First-principles data

According to r²SCAN+rVV10, ordered SnTe₀.₂₅Se₀.₇₅ (#6) has an elastic modulus c44 of 28.5 GPa, an elastic modulus c55 of 32.7 GPa, an elastic modulus c66 of 29.5 GPa, an elastic modulus c15 of -16.2 GPa, an elastic modulus c25 of 19.3 GPa and an elastic modulus c35 of 0.9 GPa.

According to r2SCAN, Ca4 N8 Pu3 Ti1 (#166) has a magnetic moment per atom of 0.75 μB per atom.